DFT results

[r²SCAN] TiNiPd2Pt2 (Pmc2_1, orthorhombic): formation energy = -0.56 eV per atom
[r2SCAN+rVV10] Tl2CuVS4 (Fddd, orthorhombic): formation energy = -0.72 eV per atom